Computed values

B2GP-PLYP-D3(BJ)//ωB97X-D3(BJ) predicts that the gas-phase dissociative ionization e⁻ + TeCl(OSiMe3) → TeCl + OSiMe3⁺ (rearranged) + 2 e⁻ (remark: not checked against measurements) has a thermochemical threshold energy at 0 K of 8.82 eV.
CCSD(T)//ωB97X-D3(BJ) gives the gas-phase dissociative ionization e⁻ + LaCl2(NHtBu) → LaCl2⁺ + NHtBu + 2 e⁻ (remark: not checked against measurements) a thermochemical threshold energy at 0 K of 10.02 eV.